Calculated properties

[PET-OMat-S (machine-learned potential)] Hg4MgSe4Te (I-4m2) (remark: without LO-TO splitting): maximum zone-center phonon frequency (no LO-TO splitting) = 262 cm⁻¹
[GGA-PBEsol] In2Pd3AgAu2 (C222): D_calc = 13.11 g/cm3, ⟨dNN⟩ = 2.823 Å, unit-cell parameter a = 5.654 Å, unit-cell edge length b = 8.325 Å, length of lattice vector c = 5.653 Å, average distance from the Pd site to its 12 nearest neighbors = 2.867 Å
[HSE06 hybrid DFT] AlGaHgSe4 (I-4): calculated VBM–CBM gap = 2.3 eV
[GGA-PBEsol] ZnCo2Nb (Fm-3m), (001)-plane biaxial strain: -1.2% (remark: without LO-TO splitting): maximum zone-center phonon frequency (no LO-TO splitting) = 240 cm⁻¹
[DSH] GaSCl (R3m), lattice parameters set to AlSCl values: calculated VBM–CBM gap = 5.0 eV
[GGA-PBEsol] PtGe2 (Pnnm), (001)-plane biaxial strain: +1%: lowest Γ-point phonon frequency excluding acoustic modes (imaginary reported as negative) = 73.45 cm⁻¹
[GGA-PBEsol] AlGa2Zr6 (P-62m): DOS within ~0.2 eV of EF = 1.211 states/eV per atom, modulus of rigidity (Hill average) = 38.72 GPa, isotropic Young's modulus in the Voigt–Reuss–Hill (VRH) scheme = 104.0 GPa, single-crystal elastic constant C11 = 168.8 GPa, single-crystal elastic constant C12 = 76.95 GPa, single-crystal elastic constant C13 = 90.71 GPa
[PET-OMat-S+D3(BJ) (machine-learned potential)] Te2P2S (R-3m): K0 = 52 GPa